crystal & system & functional & remark & isotropic hyperfine constant a$_{iso}$ for P-31 on the atom carrying the most spin, charge state -1 [MHz] \\
\hline
substitutional P at a Si dangling-bond site with two C and one N back bonds near the nitrided SiO$_{2}$/4H-SiC(11$\bar{2}$0) interface & Δz = 0.7 Å into 4H-SiC from interface 1 & HSE & one site in one model; this method missed its lab check & 319.8 \\